* OH-terminated amorphous HfO₂ (6.7 OH nm⁻²), reaction O-H* + Hf(MeCp)2Me2 → O-Hf(MeCp)2Me* + CH4 (Hf(MeCp)2Me2 = dimethylbis(methylcyclopentadienyl)hafnium) at a full inhibitor layer of acetylacetone (enol) (bound by Hacac + OH* → C5H7O2* + H2O; 3.3 per nm²), less one molecule per cell,, 1.19 nm² supercell, gas pressure 10 Pa: transition-state theory on r2SCAN+rVV10 (remark: not checked against measurements; a surface atom is drawn up, over an unknown barrier; one patch of a glass that a learned potential made; with estimated vibrations) Arrhenius activation energy of desorption of the gaseous product (250 °C) 0.01 eV, log10 of the prefactor of desorption of the gaseous product in s⁻¹ (250 °C) 12.9, log10 of the rate constant of desorption of the gaseous product in s⁻¹ (250 °C) 12.8